Simulation summary

compound & system & theory & remark & Al 2p3/2 relative binding energy (substrate line set to zero) [eV] \\
\hline
pristine α-Al$_2$O$_3$(0001) & surface Al atom (bonded to 5 O; 0.7 Å below the adsorbate-free surface's top heavy atom) beside reacted SiCl2 (split into Si (on O) and 2 × Cl (on Al)), surface concentration Γ = 0.73 nm⁻² & PBEsol ΔSCF on r²SCAN+rVV10 geometries & its lab check passed, but had no case like this; other products may be lower & 0.09 \\
bare (10$\bar{1}$0) face of AlN & Al atom (bonded to 2 C, and to N of the surface) of intact adsorbed AlEt3, surface concentration Γ = 1.08 nm⁻² & PBEsol ΔSCF on r²SCAN+rVV10 geometries & its lab check passed, but had no case like this; partly dissociated, with a bond stretched by over 18%; at best metastable, as a reacted form is lower & 0.59 \\